Relaxed structures from a DFT study of the gas-phase ligand exchange Cu(dmap)2 + BCl3 → Cu(dmap)Cl + BCl2OCH(CH2N(CH3)2)(CH3); dmap: 1-dimethylamino-2-propoxide

They can include metastable forms and fragments. Learned potentials proposed many of the starting structures.

A free molecule (1 B, 5 C, 2 Cl, 12 H, 1 N and 1 O atoms, singlet), relaxed in ωB97X-D3(BJ):
22
pbc="F F F"
C -1.45 2.375 -0.131
H -1.554 2.206 -1.213
H -0.802 3.251 0.039
H -2.444 2.591 0.285
C -0.868 1.138 0.537
H -0.805 1.312 1.627
C 0.527 0.77 -0.011
H 0.639 1.114 -1.047
H 1.359 1.159 0.595
N 0.544 -0.719 -0.033
C 1.568 -1.272 -0.943
H 1.422 -2.358 -1.006
H 2.572 -1.048 -0.552
H 1.44 -0.838 -1.94
C 0.775 -1.244 1.339
H -0.039 -0.919 1.996
H 0.781 -2.338 1.304
H 1.742 -0.87 1.71
O -1.686 -0.005 0.333
B -1.039 -0.974 -0.469
Cl -1.527 -2.699 -0.116
Cl -1.155 -0.634 -2.305

The products' complex (1 B, 10 C, 3 Cl, 1 Cu, 24 H, 2 N and 2 O atoms, doublet), relaxed in ωB97X-D3(BJ):
43
pbc="F F F"
Cu 0.794 -1.258 0.094
C 2.496 1.326 2.348
H 3.132 0.513 1.97
H 3.064 2.27 2.304
H 2.24 1.103 3.395
C 1.237 1.423 1.509
H 1.484 1.597 0.45
O 0.509 0.188 1.561
C 0.24 2.478 2.009
H 0.365 3.458 1.528
H 0.308 2.589 3.099
N -1.107 1.914 1.701
C -2.184 2.573 2.472
H -2.295 3.612 2.128
H -1.943 2.546 3.539
H -3.118 2.021 2.301
C -1.391 2.054 0.241
H -1.336 3.12 -0.024
H -2.398 1.671 0.046
H -0.665 1.463 -0.34
C -0.459 0.653 -3.269
H -0.635 0.32 -4.305
H -1.437 0.804 -2.781
H 0.064 1.621 -3.302
C 0.374 -0.357 -2.482
H 1.326 -0.507 -3.037
O 0.628 0.105 -1.188
C -0.351 -1.702 -2.389
H -0.434 -2.215 -3.366
H -1.366 -1.52 -2.003
N 0.337 -2.567 -1.407
C -0.532 -3.659 -0.944
H 0.002 -4.237 -0.179
H -0.813 -4.316 -1.788
H -1.439 -3.237 -0.493
C 1.598 -3.111 -1.935
H 1.403 -3.766 -2.804
H 2.095 -3.679 -1.139
H 2.259 -2.292 -2.244
Cl -2.009 -0.781 1.249
B -0.819 0.344 2.08
Cl -0.905 0.158 3.912
Cl 1.68 -2.719 1.483

The reactants' complex (1 B, 10 C, 3 Cl, 1 Cu, 24 H, 2 N and 2 O atoms, doublet), relaxed in ωB97X-D3(BJ):
43
pbc="F F F"
Cu 0.345 -0.108 0.22
C 2.037 0.2 -3.445
H 2.954 0.796 -3.326
H 1.219 0.883 -3.726
H 2.195 -0.52 -4.265
C 1.707 -0.504 -2.131
H 2.545 -1.197 -1.901
O 1.54 0.428 -1.103
C 0.422 -1.322 -2.254
H 0.52 -2.178 -2.948
H -0.373 -0.659 -2.632
N 0.005 -1.796 -0.914
C -1.403 -2.222 -0.924
H -2.041 -1.383 -1.234
H -1.696 -2.539 0.085
H -1.549 -3.059 -1.63
C 0.855 -2.917 -0.467
H 1.897 -2.588 -0.382
H 0.518 -3.26 0.517
H 0.791 -3.749 -1.191
C -2.747 0.901 0.771
H -3.482 0.085 0.823
H -2.25 0.841 -0.21
H -3.28 1.862 0.833
C -1.748 0.76 1.91
H -2.292 0.692 2.863
O -1.035 -0.465 1.699
C -0.712 1.878 2.044
H -0.174 1.704 2.984
H -1.198 2.868 2.109
N 0.273 1.846 0.94
C 1.627 2.194 1.414
H 1.924 1.505 2.214
H 1.651 3.232 1.792
H 2.324 2.085 0.573
C -0.089 2.759 -0.16
H -1.106 2.553 -0.513
H -0.04 3.808 0.182
H 0.613 2.596 -0.988
Cl 1.438 -1.229 2.418
B -0.426 -1.246 2.787
Cl -0.714 -0.55 4.463
Cl -1.045 -2.984 2.705
